| formula | symmetry | case | functional | remark | result | experimental value |
|---|---|---|---|---|---|---|
| TlGaGe2Te2 | R3m, No. 160 | isolated sheet, layer count 1 | LDA | - | cleaving energy 0.18 J m⁻² | - |
| Al4Zr3C6 | R-3m, No. 166 | phosphorus-on-carbon substitution (next to 6 Zr), P doping level: 16.7% | PBEsol | - | lattice parameter along the a axis 3.371 Å; c-axis lattice parameter 50.73 Å; ⟨dNN⟩ (dopant site, 6-fold coordination) 2.607 Å; atomic volume change ΔΩ/Ω0 6.548 % | - |
| Ga2InN3 | R3 | As substituting for N (site 1 of 4), 1 in 12 | r2SCAN | - | lattice parameter along the a axis 5.858 Å; c-axis lattice parameter 16.37 Å; ⟨dNN⟩ (dopant site, 4-fold coordination) 2.394 Å; atomic volume change ΔΩ/Ω0 5.865 % | - |
| (0001) hcp Cd surface | - | thickness t = 15.9 Å | PBE | doubtful: the k-mesh, or the interpolation on it, may be too coarse | work function Φ 3.81 eV | Cd (P63/mmc): work function 3.9 eV |